DFT results

Si(100) 2×1 with both atoms of every dimer bearing one Cl, etch step (*Si)2GeCl2 → the surface without it + GeCl2(g) (GeCl2 leaving; once the site has reacted with 1 Cl2; Ge in place of the reacting Si atom), A = 1.18 nm² per surface cell by r2SCAN+rVV10 (remark: includes the strain of a crowded layer) -> ZPE correction to Ea -0.03 eV, ZPE correction to the reaction energy with products fully separated -0.08 eV
F/α-cristobalite SiO2(101) at a coverage of 4.9 nm⁻², etch step (*O)3SiF + HF(g) + H2O(g) → (*O)2SiF2 + *OH + H2O(g) (HF breaking the Si-O back bond, with H2O as the proton's relay), 1.63 nm² slab model by r2SCAN+rVV10 -> ZPE(TS) − ZPE(adsorbed reactant) 0.00 eV, transition-state ZPVE relative to that of the separated reactants 0.17 eV, zero-point vibrational energy (ZPVE) correction to the coadsorption energy of the two unreacted molecules 0.17 eV, ΔZPE of reaction (isolated reactants to isolated products) 0.10 eV
H-covered Si(001)-2×1, with its top layer of Ge, reaction H* + H* → H2(g) (recombinative desorption) with one atom from each of two neighbouring top atoms that aren't dimerised (GeH-H and GeH-H), lateral cell area of 2.36 nm² by r2SCAN+rVV10 -> ΔE_ZPE of activation -0.09 eV, change in the reaction energy on including ZPE, with the products fully separated -0.13 eV
amorphous Si3N4 with 4.3 F and 4.3 NH per nm², etch step (*N)2SiF2 + CF4(g) → (*N)SiF3 + *N(CF3) (CF4 breaking the Si-N back bond; once the site has reacted with 1 HF), at the Si that starts bonded to F at 1.58, F at 1.58, N at 1.72 and N at 1.74 Å, whose 1.72 Å bond breaks, 1.16 nm² cell by r2SCAN+rVV10 (remark: one patch of a glass that a learned potential made; one site of one small amorphous model; the surface is metastable, as it has a lower form) -> ZPE(TS) − ZPE(adsorbed reactant) -0.04 eV, transition-state ZPVE relative to that of the separated reactants -0.03 eV, change in zero-point energy upon adsorption, before reaction 0.01 eV